Computed values

HISS gives the Te vacancy in zinc blende ZnTe (spin state with total moment 0 μB for defect charge +2 and 1 μB for defect charge +1) (remark: one charge is never the lowest (negative U); one vibration describes it poorly; from an extrapolated curve; such barriers missed their lab check, and real ones can be far lower) a classical h⁺ capture barrier (CCD curve crossing, q_initial = +1) of 0.16 eV.
DFT (r2SCAN) gives Tc on Zn's site in wurtzite ZnO in P63mc (net spin 3 μB at charge +2 and 4 μB at charge +1, in a metastable form at charge +2) (remark: such barriers missed their lab check, and real ones can be far lower) a classical h⁺ capture barrier (CCD curve crossing, q_initial = +1) of 0.01 eV.